| compound | symmetry | method | remark | result | measured |
|---|---|---|---|---|---|
| As2Kr | P63/mmc | r2SCAN+D4, averaged at 300 K | - | mean hole effective mass mh* 1.68 m_e | - |
| LiNbS₂ | R3m, rhombohedral | HSE06 | - | theoretical energy band gap 1.22 eV | - |
| NiMnSc2O6 | R3 | r2SCAN+U, at 0 K, by one route | - | Psp 86.2 μC/cm² | - |
| NaLi₂TaO₄ | C2/m, monoclinic | r²SCAN | - | mass density 5.68 g cm⁻³; E_compound − E_competing phases 33 meV per atom; cohesive energy (E_coh) 5.56 eV/atom | - |
| BaAgCoF₆ | I4̄, tetragonal | r2SCAN+U | - | theoretical energy band gap 3.29 eV | - |
| BiMgO₂Br | Cmcm, orthorhombic | HSE06 | - | magnetization M 0.00 μB/atom | - |
| calcite-type gallium borate | R3̄c, rhombohedral | G0W0 with spin-orbit coupling | - | theoretical energy band gap 7.26 eV | - |
| SrAuAl | Pnma, orthorhombic | r²SCAN | - | magnetization M 0.00 μB/atom | - |
| Ni₂PdBe₂ | I4/mmm, tetragonal | r²SCAN | - | spin polarization of the current (negative for minority spin) 0.0 %; lowest plasma frequency ωp along any direction 5.15 eV; largest plasma energy ħω_p along any direction 5.97 eV; ρλ product 8.4 10⁻¹⁶ Ω m²; resistivity × electron MFP, best axis 8.0 10⁻¹⁶ Ω m²; (ρλ)_max (worst axis) 9.3 10⁻¹⁶ Ω m² | - |
| TlLaCd₂Se₄ | P3̄m1, trigonal | DD-r2SCANH with spin-orbit coupling | - | theoretical energy band gap 1.72 eV | - |
| Sr₂Hf(CN₂)₄ | Pmna, orthorhombic | r²SCAN | - | mass density 3.47 g cm⁻³; E_compound − E_competing phases 5 meV per atom; cohesive energy (E_coh) 6.07 eV/atom | - |
| Li₂MgIn₃ | Pmma, orthorhombic | r²SCAN | - | mass density 5.12 g cm⁻³; E_compound − E_competing phases 46 meV per atom; cohesive energy (E_coh) 2.27 eV/atom; total density of states (TDOS) at EF 0.29 per eV per atom | - |
| PbGeBr₂Cl₂ | P1, triclinic | r²SCAN | - | clamped-ion dielectric permittivity ε(∞) 4.17 | - |
| CaPb₂I₆ | P3̄1m, trigonal | r2SCAN+rVV10 | - | mass density 5.37 g cm⁻³; E_compound − E_competing phases 0 meV per atom; cohesive energy (E_coh) 3.01 eV/atom | - |
| SiHBr | Pnma | r2SCAN+rVV10 | - | magnetization M 0.00 μB/atom | - |
| NH₄In₂I₃ | Cmm2, orthorhombic | r2SCAN+rVV10 | - | volume per atom 22.6 Å³ per atom | - |
| PrTiN₂ | Pmmn, orthorhombic | PBEsol | - | PBEsol orientation-averaged coefficient of linear thermal expansion α at 300 K in the full quasiharmonic approximation 8.4 ppm/°C | - |
| Pb₃Ti₂Br₄ | P3̄m1, trigonal | optB86b-vdW | - | mass density 7.45 g cm⁻³; E_compound − E_competing phases 66 meV per atom; total density of states (TDOS) at EF 0.32 per eV per atom | - |
| Mg₂Ir₅B₂As | P4/mbm, tetragonal | PBEsol, at 300 K with vibrations | - | V(300 K) from PBEsol including phonons 13.08 Å³ per atom | - |
| Ti2CF2 | R-3m | r2SCAN+rVV10, from the optical spectrum | - | ħω_p (Drude) 4.25 eV | - |
| TiPN₃ | Amm2, orthorhombic | r2SCAN, for one domain at 0 K | - | unsigned longitudinal piezoelectric modulus d in the c direction 4.7 pC/N | - |
| TcPt₂ | I4/mmm, tetragonal | r²SCAN | - | mass density 18.24 g cm⁻³; E_compound − E_competing phases 1 meV per atom; cohesive energy (E_coh) 6.08 eV/atom; total density of states (TDOS) at EF 0.79 per eV per atom | - |
| BaAuBH₄ | R3m, rhombohedral | r²SCAN | - | volume per atom 16.4 Å³ per atom | - |
| NiBi2Se | R-3m | PBEsol | - | lowest plasma frequency ωp along any direction 1.95 eV; largest plasma energy ħω_p along any direction 3.86 eV; Fermi velocity (RMS average) 5.10 10⁵ m/s; ρλ product 23.9 10⁻¹⁶ Ω m²; resistivity × electron MFP, best axis 18.5 10⁻¹⁶ Ω m²; (ρλ)_max (worst axis) 56.8 10⁻¹⁶ Ω m² | - |
| Ac(HF₂)₃ | Pm3̄, cubic | HSE06 | without LO-TO splitting | top zone-centre optical mode 1382 cm-1 | - |
| K₂Dy₄Cu₄S₉ | C2/m, monoclinic | HSE06 | 4f levels left out | theoretical smallest direct gap 1.99 eV | - |
| selenium tetrabromide | I4/mmm, tetragonal | r2SCAN+D4 | - | mass density 4.50 g cm⁻³; E_compound − E_competing phases 197 meV per atom; total density of states (TDOS) at EF 0.49 per eV per atom | SeBr4 (phase not stated): density 4.029 g/cm³ |
| Pb₂SnF₆ | P2₁/m, monoclinic | r2SCAN+rVV10 | - | mass density 7.30 g cm⁻³; E_compound − E_competing phases 24 meV per atom; cohesive energy (E_coh) 4.19 eV/atom | - |
| USb₂O₆ | C2/m, monoclinic | r2SCAN+rVV10 | - | static relative permittivity 17.6 | - |
| PbHfCl₆ | P3̄1c, trigonal | r²SCAN | - | clamped-ion dielectric permittivity ε(∞) 3.86 | - |
| CdCl2-type nickel diiodide | R3̄m, rhombohedral | r2SCAN+rVV10 | - | mass density 5.92 g cm⁻³; E_compound − E_competing phases -180 meV per atom; cohesive energy (E_coh) 2.94 eV/atom | density 5.834 g/cm³ (CdCl2 type, 298 K), cohesive energy 2.48 eV per atom (heats of formation) |
| GaTeCl | Cmc2₁, orthorhombic | r²SCAN | - | clamped-ion dielectric permittivity ε(∞) 5.57 | - |